| Formula | Symmetry | Functional | Remark | Formation energy from the elements [eV per atom] |
|---|---|---|---|---|
| Al2GaRhSc3Ge2 | No. 38 | N12 | doubtful: it includes the strain energy of another functional's geometry | -0.9 |
| MoTiC | No. 109 | r²SCAN | - | -0.5 |
| Zn6NiFe3V2 | No. 107 | r²SCAN | doubtful | 0.0 |
| MnSnS3 | P21/m | rev-vdW-DF2 | - | -0.4 |